Computed values

LaAuPb (P63mc); SevenNet-l3i5 (machine-learned potential); lowest zone-center optical phonon frequency (negative if imaginary): 48.27 1/cm
Al2MgSe4 (Ima2, No. 46), chemically ordered, C2; PBEsol; incompressibility: 42 GPa
GaAlPd5Ca (Cmcm, No. 63); PBEsol; calculated VBM–CBM gap: 0.00 eV
PtRuCa2O6 (C2/m, No. 12); r²SCAN (remark: doubtful); total magnetic moment per atom: 0.20 μ_B/atom